First-principles data

Formula; Symmetry; System; Functional; Remark; Result
PbRhSc₃Y₃Si; P-6; (0001) in-plane biaxial strain of -3.6%; vdW-DF3-opt2; doubtful: the average over energy may be far from the value at the Fermi level itself, and can even change the other way; density of states within about 0.2 eV of the Fermi energy 1.034 states/eV per atom
AlMn₃Zr₂; R-3m; at p = 5 GPa; r²SCAN; -; density of states within about 0.2 eV of the Fermi energy 0.797 states/eV per atom
MnAg3; P4/nmm; -; r²SCAN; -; "density 9.350 g cm⁻³; avg. NN distance r_NN 2.838 Å; unit-cell parameter a 2.903 Å; length of lattice vector c 15.96 Å; ⟨d_NN⟩ (Mn site, 12-fold coordination) 2.819 Å"
Ge₂BiSc₃Te₈; Pm; -; rev-vdW-DF2; -; formation energy from the elements -0.7 eV per atom